crystal	symmetry	case	functional	remark	result
ordered HfAuIn$_{0.5}$Ga$_{0.5}$	R3m	superlattice period 1 + 1	DFT-r2SCAN	-	ρ 12.30 g/cm3; nearest-neighbor distance averaged over all atoms 2.698 Å; length of lattice vector a 4.467 Å; c 21.92 Å; average distance between In and its 4 nearest neighbours 2.761 Å; average distance between Ga and its 4 nearest neighbours 2.714 Å
Hf$_2$Zn	I4/mmm	-	vdW-DF3-opt1	-	DOS near E$_F$ (about ±0.4 eV) 0.752 states/eV per atom
IrSn$_2$	Fm$\bar{3}$m	-	DFT-HSE06	-	DOS near E$_F$ (about ±0.4 eV) 0.346 states/eV per atom
MnCoRu$_4$Sb$_2$	P4/mmm	superlattice period 1 + 1	DFT-PBEsol	-	net magnetic moment μ 0.73 μ_B/atom
Ga2Se2S	I41md	-	DFT-r2SCAN	-	strong-absorption onset (α = 10 μm⁻¹) 3.424 eV; reflectivity at 589 nm 19.63 %; refractive index at 589 nm 2.591; extinction coefficient at 589 nm 0.001; refractive index at 193 nm 2.196; extinction coefficient at 193 nm 1.980
LaAuAlGa$_2$	Imm2	-	DFT-HSE06	-	DOS near E$_F$ (about ±0.4 eV) 0.212 states/eV per atom
In2SeS	P4/nmm	4 + 4 superlattice	SG4	doubtful: the k-mesh, or the interpolation on it, may be too coarse	DOS near E$_F$ (about ±0.4 eV) 0.419 states/eV per atom
Nb2NiPt	P2/m	2 + 2 superlattice	DFT-r2SCAN	-	volume per atom 15.2 Å3/atom
Ti2ZnN	Cmcm	-	PBEsol+DMFT	-	largest paramagnetic-state d-shell local moment at long times 0.172 Bohr magnetons; largest instantaneous d-shell magnetic moment 1.641 Bohr magnetons; quasiparticle mass enhancement 1.201
TaPd	P4/nmm	-	DFT-PBEsol	-	formation energy from the elements -0.38 eV/atom
Hf6CN	P312	-	MS-B86bl	-	DOS near E$_F$ (about ±0.4 eV) 0.673 states/eV per atom
NbSe$_2$H	R3m	-	rVV10	-	volume per atom 17.4 Å3/atom